{"formula": "Ge4Si11C", "sg": "Pm", "case": "Mg_{Si} center (site 9 of 11), 1 out of 22", "xc": "HSE06", "remark": "doubtful: the cell, or its vacuum, may be too small for this result", "density of states within about 0.4 eV of the Fermi level [states/eV per atom]": 0.047}
{"formula": "Ti2NiAl3", "sg": "P63/mmc", "case": "(10-10) slab, 8.8 Å thick layer", "xc": "PBEsol", "mean distance to the nearest neighbour [Å]": 2.565, "distance between the film's outermost nuclei [Å]": 7.603, "shortest distance between two atoms [Å]": 2.438}
{"formula": "zinc-blende MgSe", "xc": "r2SCAN+D3(BJ)-ATM", "electron effective mass [electron masses]": 0.21}
{"formula": "Mg12Ag2AlGa", "sg": "Cmmm", "xc": "LDA", "remark": "doubtful: it includes the strain energy of another functional's geometry", "energy of mixing from Mg6AgAl and Mg6AgGa in the I4/mmm structure [meV/atom]": 2.422}